r2SCAN + harmonic transition-state theory run on titanium carbosilicide [P6_3/mmc], diffusion of interstitial H, without tunneling correction, fastest direction, parallel to the (001) plane (remark: not checked against measurements) finished: base-10 logarithm of the diffusivity D (m²/s) at 100 °C = -11.6, base-10 logarithm of the diffusivity D (m²/s) at 400 °C = -9.3, base-10 logarithm of the diffusivity D (m²/s) at 800 °C = -8.2, activation energy for diffusion from the Arrhenius slope at 400 °C = 0.39 eV, common logarithm of the diffusion frequency factor D₀ in m²/s at 400 °C = -6.4
r2SCAN + harmonic transition-state theory run on RhSi [Pnma], Br migration by the interstitial mechanism, at rest Br takes a site of Si and pushes that atom out, in the fastest direction, along [010] (remark: not checked against measurements; the lowest interstitial has a host atom off its site, which may take a high barrier to reach; the small cell strains the interstitial, raising its energy; the small cell strains the saddle, raising its energy; a lower path may have been missed; most of the impurity would be trapped at vacancies, so a measured diffusivity would be lower) finished: base-10 logarithm of the diffusivity D (m²/s) at 100 °C = -36.0, base-10 logarithm of the diffusivity D (m²/s) at 400 °C = -23.0, base-10 logarithm of the diffusivity D (m²/s) at 800 °C = -17.0, activation energy for diffusion from the Arrhenius slope at 400 °C = 2.15 eV, common logarithm of the diffusion frequency factor D₀ in m²/s at 400 °C = -6.9
PBEsol + harmonic transition-state theory on rescaled r2SCAN geometries and vibrations run on vanadium disilicide [P6_222], diffusion of interstitial Br, Br on the Si site with that atom kicked out in the ground state, along the fastest diffusion direction, in the (001) plane (remark: not checked against measurements; the lowest interstitial has a host atom off its site, which may take a high barrier to reach; in the undisturbed crystal it would dissolve less, bind to vacancies much more strongly and perhaps move faster; the small cell strains the saddle, raising its energy; most of the impurity would be trapped at vacancies, so a measured diffusivity would be lower) finished: base-10 logarithm of the diffusivity D (m²/s) at 100 °C = -28.4, base-10 logarithm of the diffusivity D (m²/s) at 400 °C = -19.3, base-10 logarithm of the diffusivity D (m²/s) at 800 °C = -15.0, activation energy for diffusion from the Arrhenius slope at 400 °C = 1.52 eV, common logarithm of the diffusion frequency factor D₀ in m²/s at 400 °C = -7.8
PBEsol + harmonic transition-state theory on rescaled r2SCAN geometries and vibrations run on TiAlN2 [I4_1/amd], diffusion of interstitial Cl, Cl on the N site with that atom kicked out in the ground state, along the fastest diffusion direction, in the (001) plane (remark: not checked against measurements; the small cell strains the interstitial, raising its energy; the small cell strains the saddle, raising its energy; a lower path may have been missed; most of the impurity would be trapped at vacancies, so a measured diffusivity would be lower) finished: base-10 logarithm of the diffusivity D (m²/s) at 100 °C = -56.1, base-10 logarithm of the diffusivity D (m²/s) at 400 °C = -34.5, base-10 logarithm of the diffusivity D (m²/s) at 800 °C = -24.5, activation energy for diffusion from the Arrhenius slope at 400 °C = 3.59 eV, common logarithm of the diffusion frequency factor D₀ in m²/s at 400 °C = -7.6